Simulation summary

Task: estimate the r2SCAN+rVV10 (on a learned potential's structures, which DFT didn't relax again where its forces were small, with any size correction from that potential's own relaxations) result for Pb2InI5 (No. 140).
Answer: migration energy for vacancy-mediated I diffusion along the most favorable pathway 0.316 eV

Q: What does r2SCAN+rVV10 (on a learned potential's structures, which DFT didn't relax again where its forces were small, with any size correction from that potential's own relaxations) give for PbGa2I6 (No. 146)?
A: The migration energy for vacancy-mediated I diffusion along the most favorable pathway is 0.58 eV.